Computed values

- orthorhombic NdTiTe3 [Pnma]: r²SCAN+rVV10 (remark: 4f moments left out; the magnetic order is undecided) total magnetic moment per atom 0.20 μ_B/atom
- Ba3RhSe5 [P21/m]: r²SCAN total magnetic moment per atom 0.00 μ_B/atom